DFT (r2SCAN) predicts that LaSiP3 (space group P21/c, #14) has a linear pressure coefficient of E_g of -36.5 meV/GPa, a calculated bandgap volume deformation potential α_V of 2.28 eV, a calculated rate of change of the minimum vertical gap with the natural logarithm of volume of 0.58 eV and an inverse volume compressibility of 62.5 GPa.
r2SCAN+rVV10 predicts that CsAuSe3 (space group C2/c) has a linear pressure coefficient of E_g of -114 meV/GPa, a calculated bandgap volume deformation potential α_V of 2.09 eV, a calculated rate of change of the minimum vertical gap with the natural logarithm of volume of 1.63 eV and an inverse volume compressibility of 18.3 GPa.
r2SCAN+U gives MgMo2O10P2 (space group P1, #1) a linear pressure coefficient of E_g of -44.4 meV/GPa, a calculated bandgap volume deformation potential α_V of 3.89 eV, a logarithmic volume derivative of the magnetic moment of -0.16 and an inverse volume compressibility of 87.7 GPa.
DFT (r2SCAN) predicts that Mg3SrGeN4 (space group I41/a, #88) has a linear pressure coefficient of E_g of 51.8 meV/GPa, a calculated bandgap volume deformation potential α_V of -6.26 eV, a calculated rate of change of the minimum vertical gap with the natural logarithm of volume of -5.74 eV and an inverse volume compressibility of 121 GPa.
r2SCAN+rVV10 gives C14H16B2FeO4 (space group C2/m, #12) a linear pressure coefficient of E_g of 25.7 meV/GPa, a calculated bandgap volume deformation potential α_V of -0.37 eV, a calculated rate of change of the minimum vertical gap with the natural logarithm of volume of -0.49 eV and an inverse volume compressibility of 14.3 GPa.
r2SCAN+U+rVV10 predicts that W6PCl17 (space group C2, #5) has a linear pressure coefficient of E_g of 47.3 meV/GPa, a calculated bandgap volume deformation potential α_V of -0.78 eV, a calculated rate of change of the minimum vertical gap with the natural logarithm of volume of -0.77 eV, a logarithmic volume derivative of the magnetic moment of 0.55 and an inverse volume compressibility of 16.5 GPa.
r2SCAN+rVV10 predicts that Rb2ZrTe3 (space group P21/c) has a linear pressure coefficient of E_g of -70.3 meV/GPa, a calculated bandgap volume deformation potential α_V of 1.02 eV, a calculated rate of change of the minimum vertical gap with the natural logarithm of volume of 0.87 eV and an inverse volume compressibility of 14.5 GPa.
r2SCAN+rVV10 predicts that C22H20Mn2N4O12P2 (space group P-1, #2) has a linear pressure coefficient of E_g of -124 meV/GPa, a calculated bandgap volume deformation potential α_V of 2.53 eV, a calculated rate of change of the minimum vertical gap with the natural logarithm of volume of 2.60 eV, a logarithmic volume derivative of the magnetic moment of -0.01 and an inverse volume compressibility of 20.4 GPa.